Computed values

| Compound | Theory | Remark | Adsorption energy referenced to the isolated gas-phase atom (negative if bound) [eV] |
|---|---|---|---|
| adsorbed W monomer on compressively strained Al(111) (1.5%, biaxial) | r²SCAN+rVV10 | this method missed its lab check on metal adatoms; the adatom is metastable, as it's lower once it enters or rearranges the surface | -3.553 |
| one Ni adatom on strained Cu(100) (ε$_{xx}$ = ε$_{yy}$ = +3%) | RPBE | the same calculation in r2SCAN+rVV10 missed its lab check on metal adatoms | -3.003 |